Computed values

TiN(111) with a full NH adlayer extending the nitrogen sublattice, surface N atom (bonded to H and 3 Ti, and to B of the adsorbate; donating 2 H bonds to N; 0.2 Å above the adsorbate-free surface's top heavy atom) beside intact adsorbed BF3, areal coverage of 1.08 per square nanometer | r²SCAN on r²SCAN+rVV10 geometries (remark: an idealized termination) | N Bader charge (ground state) -1.75 e | atoms-in-molecules (AIM) charge on N with the core vacancy present and its charge counted -1.50 e
Ge(100)(2×1) with 0.5 ML SH and 0.5 ML H paired on each dimer, with SH confined to one side of the row, W atom (in F5W; bonded to 5 F, and to S of the surface) of the adsorbed product of the step S-H* + WF6 → S-WF5* + HF, areal coverage of 0.78 per square nanometer | PBEsol ΔSCF on r²SCAN+rVV10 geometries (remark: not checked against measurements; the product may have lower forms; less sure, as electrons probably drifted into a level that the hole pulls down; less sure for a transition metal in a compound) | ΔBE(W 4f7/2) vs. gas-phase WF6 (reference W bonded to 6 F) -5.30 eV
amorphous indium gallium zinc oxide with an atomic ratio of In:Ga:Zn = 1:4:1, O atom (bonded to 2 Ga and 2 Zn; 3.41 Å from the defect) at interstitial H (charge +1; as a hydroxyl; nearest metals Ga at 2.4 Å, Ga at 2.4 Å, Zn at 2.4 Å, Ga at 2.8 Å and Zn at 3.1 Å) | r2SCAN (remark: not checked against measurements; a learned potential made the glass; without the cell's charged background, about 0.2 eV higher per unit of positive charge; with the core hole its sign may differ) | initial-state oxygen 1s core-electron binding energy minus its mean value in the film without defects 0.52 eV | change in the atom's initial-state O 1s binding energy on introducing the defect 0.17 eV
α-cristobalite SiO2(101) surface with 4.9 single silanol groups per nm², loss peak (mostly the O-H stretch of weakly hydrogen-bonded OH bonded to Si) in the infrared difference spectrum (after less before, reacting groups only, field normal to the surface, 20 cm-1 line width) of the step O-HfCl3* + MeNH2 → O-HfCl2(NHMe)* + HCl (earlier: HfCl4 binds at O-H and loses Cl as HCl), supercell cross-section 1.6 nm² | r²SCAN+rVV10 (remark: such values missed their lab check in r2SCAN+rVV10; the product may have lower forms) | ω_harm 3775 cm⁻¹